First-principles data

LaMn2Ge2N (Cmmm) by PET-OMat-S (machine-learned potential) → formation energy -0.54 eV/atom
Sr3CaRu4P4 (I4mm) by DFT-r2SCAN → formation energy -0.95 eV/atom
ZrPd2P2 (P-3m1) by DFT-HSE06 (remark: doubtful: it includes the strain energy of another functional's geometry) → formation energy -0.96 eV/atom
TiNb2Ta2N5 (P3m1) by r2SCAN+SOC → formation energy -1.39 eV/atom
MgZn5CdTe7 (Cm) by DFT-PBEsol → formation energy -0.45 eV/atom
Ta2NbIrNi2 (I4mm) by SOGGA → formation energy -0.28 eV/atom
Sc3AlN (P63/mmc) by MACE-MPA-0 (machine-learned potential) → formation energy -0.99 eV/atom
L12 PtNi3 by DFT-PBEsol → formation energy -0.07 eV/atom
Na3GaP2O8 (C2/m) by DFT-r2SCAN → formation energy -2.39 eV/atom
LaAuAl (P-62m) by WC (remark: doubtful: it includes the strain energy of another functional's geometry) → formation energy -0.74 eV/atom
SrRuSn3 (I4mm) by PET-OMat-S (machine-learned potential) → formation energy -0.35 eV/atom
Rb4HgSb2 (R-3m) by DFT-PBEsol → formation energy -0.43 eV/atom
Na4LiI5 (Immm) by PBEsol+D3(BJ) (remark: doubtful: it includes the strain energy of another functional's geometry) → formation energy -1.55 eV/atom
KIrTe2 (P63/mmc) by vdW-DF3-opt2 → formation energy -0.46 eV/atom
Pt3Au (P4/mmm) by DFT (LDA) → formation energy 0.06 eV/atom
MoNi6Al (P4/mmm) by PET-OMat-S (machine-learned potential) → formation energy -0.26 eV/atom